Computed values

| crystal | symmetry | method | result |
|---|---|---|---|
| K4CdP2 | R-3m, No. 166 | r²SCAN+rVV10 | basal-plane hole effective mass 2.7 mₑ; hole mass parallel to the c-axis 14 mₑ |
| Rb2AsBr5 | I4mm | r²SCAN+rVV10 | basal-plane hole effective mass 1.4 mₑ |
| BiCuO2 | Immm, No. 71 | r²SCAN | b-axis hole effective mass 0.61 mₑ; hole effective mass along the a axis 3.3 mₑ; hole mass parallel to the c-axis 12 mₑ |
| KCuP2Se5 | P21/c | r²SCAN+rVV10 | hole effective mass at 11° from the normal to the bc plane 2.1 mₑ; b-axis hole effective mass 2.1 mₑ; valence-band hole effective mass at an angle of 11° to c 5.5 mₑ |
| NaInSi2O6 clinopyroxene | - | r²SCAN | b-axis hole effective mass 2.3 mₑ; valence-band hole effective mass at an angle of 16° to c 3.0 mₑ; hole effective mass at 16° from the normal to the bc plane 9.5 mₑ |
| Ac2WN4 | C2/m | r²SCAN | valence-band hole effective mass at an angle of 20° to c 1.3 mₑ; hole effective mass at 20° from the normal to the bc plane 1.7 mₑ; b-axis hole effective mass 2.2 mₑ |
| Na2MnSe3 | C2/m | r²SCAN | hole effective mass along the a axis 0.72 mₑ; b-axis hole effective mass 0.74 mₑ; mh* (⊥ ab plane) 6.1 mₑ |
| Na2Cr2SiSe6 | C2/m, No. 12 | r²SCAN | b-axis hole effective mass 0.40 mₑ; hole effective mass along the a axis 0.97 mₑ |
| BiNiTaO6 | P42nm, No. 102 | r²SCAN+U | basal-plane hole effective mass 8.5 mₑ; hole mass parallel to the c-axis 6.5 mₑ |
| Cs3Er2NpS6 | C2/m, No. 12 | r²SCAN+rVV10 | b-axis hole effective mass 3.8 mₑ; hole effective mass along the a axis 10 mₑ |
| MgNiCo5O12 | P1, No. 1 | r²SCAN+U+rVV10 | hole effective mass at 9° from the normal to the bc plane 3.8 mₑ; hole effective mass mh* at 10° from [010] 20 mₑ |
| Nd3Ti4O12 | Pnma, No. 62 | r²SCAN+U | hole mass parallel to the c-axis 8.8 mₑ; hole effective mass along the a axis 23 mₑ |